First-principles data

| Crystal | Symmetry | Case | Theory | Result |
|---|---|---|---|---|
| Y5Si2.25Sn0.75 | P63/mcm | statistically disordered mixed crystal | DFT (r2SCAN) | mixing enthalpy ΔH_mix 13.1 meV atom⁻¹; mixing enthalpy interaction parameter 0.186 eV per shared site; net spin moment m_s 0.04 μB/atom; density 4.81 g/cm3; relative volume deviation from Vegard's law 0.1 % |
| ScNiP | Pnma | (210) slab, outermost layer P, subsurface Sc | DFT (r2SCAN) | mean in-plane tensile surface stress 1.3 N/m |